Simulation summary

With DFT-r2SCAN, we obtain for the (001) surface of orthorhombic TiCaO3 (10.7 Å slab) an ionization energy of 6.40 eV.

With WC, we obtain for ordered BaIn2.5Al1.5 [P-4m2] an electronic density of states near the Fermi level (within about 0.4 eV) of 0.313 states/eV per atom.

Calculations on an In-for-Sr substitution (5-fold site) in Sr3Sn2O7 (strontium tin oxide) [Cmcm] (1/6 substitution) with DFT-r2SCAN yield a theoretical width of the largest electronic gap close to E_F of 1.768 eV and a theoretical energy separation between the highest filled and lowest empty states of 0.000 eV.

With DFT-PBEsol, we obtain for the (11-20) surface of CsBr3 [R-3m] (9.6 Å film) a surface energy γ of 0.08 J/m².

With optB88-vdW, we obtain for a neutral Se-on-Bi antisite defect in GeBi2Se4 [R-3m] (biaxially strained by +0.8% in the (0001) plane (ordered-cell indices), supercell of 28 atoms) an electronic density of states near the Fermi level (within about 0.4 eV) of 0.431 states/eV per atom.

With DFT-r2SCAN, we obtain for a S-for-Sb substitution (8-fold site) in BaSnZnSb2 (barium tin zinc antimonide) [Cc] (1/12 substitution) a substitution energy of -0.62 eV.

With vdW-DF2, we obtain for the (110) surface of TiCo2Si (titanium cobalt silicide) [Fm-3m] (4.0 Å slab) a WF of 4.37 eV.

Calculations on a neutral Pd-on-Mg antisite defect in intermetallic MgPtPdAg [Pmmm] (32-atom supercell) with DFT-PBEsol yield an electronic density of states near the Fermi level (within about 0.4 eV) of 0.500 states/eV per atom.

With DFT-PBEsol, we obtain for a neutral Al monovacancy (next to 2 As and 2 Sb) in Al3InAs3Sb [Amm2] (32-atom supercell) a theoretical energy separation between the highest filled and lowest empty states of 0.000 eV.

Calculations on NiCu2Sb4 (nickel copper antimonide) [C2/m] with SOGGA11 (remark: doubtful: the cells may differ in a second way, such as a distortion that only some of them made, so their differences needn't come from the stated change) yield an electronic density of states near the Fermi level (within about 0.4 eV) of 0.458 states/eV per atom.

With DFT-HSE06, we obtain for the (11-20) surface of ordered Rb0.5K2.5As [P3m1] (5.8 Å slab) a theoretical band gap of 0.38 eV.

Calculations on a Pt-for-Al substitution in B2 AlIr (1/16 substitution) with DFT-HSE06 yield a substitution energy of 2.95 eV.